DFT results

Q: What does r²SCAN+rVV10 give for the reaction MoOF3* + H2 → MoHF3(OH)* on methylated amorphous SiO2 (a model of SiOCH), with 2.8 Si-CH3 and 1.4 OH per nm², carrying the product of O-H* + MoOF4 → O-MoOF3* + HF (1.45 nm² cell) (remark: one patch of a glass that a learned potential made; the reference surface relaxed to a lower form; the slab may have a lower form)?
A: The Bader charge of the reacting Mo atom at the transition state is 2.89 e and the Bader charge of the reacting O atom at the transition state is -0.86 e.

Q: What does r²SCAN+rVV10 give for the reaction SiH2(NEt2)2 → C8H21N2Si* + H* (by C-H scission; SiH2(NEt2)2 = bis(diethylamino)silane) at a full inhibitor layer of (dimethylamino)trimethylsilane (bound by SiMe3(NMe2) → SiC5H14N* + ½ H2; 2.0 per nm²) on pristine Mo(110) (lateral cell area: 1.54 nm²) (remark: the inhibitors move aside, over an unknown barrier)?
A: The Bader charge of the reacting Mo atom at the transition state is 0.23 e, the Bader charge of the reacting C atom at the transition state is -0.23 e and the Bader charge of the reacting H atom at the transition state is -0.15 e.

Task: estimate the r²SCAN+rVV10 result for the reaction O-H* + MoCl5 → O-MoCl4* + HCl on 4H-SiC(0001), with one OH on each top Si atom (0.98 nm² cell) (remark: on the hexagonally stacked one of this polytype's two terraces).
Answer: Bader charge of the reacting Mo atom at the transition state 2.21 e and Bader charge of the reacting Cl atom at the transition state -0.54 e

Task: estimate the r²SCAN+rVV10 result for the reaction MoO2(acac)2 → MoO2(acac)* + acac* (MoO2(acac)2 = bis(acetylacetonato)dioxomolybdenum) on pristine W(110) (lateral cell area: 1.48 nm²) (remark: other bonds change too).
Answer: Bader charge of the reacting Mo atom at the transition state 1.32 e